crystal  symmetry  case  functional  remark  result  experiment
MgSnSi2O7  C2  shear strain of +2.25% between the [001] and [010] directions  PBE  doubtful  hole effective mass mh* harmonically averaged over directions 2.422 mₑ  -
hexagonal CrSi2  -  uniaxial strain ε = -1.2% along [0001]  optB88-vdW  -  hole effective mass mh* harmonically averaged over directions 1.105 mₑ  unstrained CrSi2 (C40, P6222): hole mass 5 m_e (density-of-states, approximate)
Ga4ScAlN6  Cm  uniaxial strain ε = -2.4% along [001]  PBE  -  hole effective mass mh* harmonically averaged over directions 0.671 mₑ; E_strained − E_unstrained 4.518 meV atom⁻¹; uniaxial stress (tension positive) -4.942 GPa  -
GaPSe4  I-4  -1.2% biaxial strain in the (001) plane  PBE  -  hole effective mass mh* harmonically averaged over directions 0.706 mₑ; E_strained − E_unstrained 0.500 meV atom⁻¹; mean in-plane normal stress in the tension-positive convention -0.199 GPa  -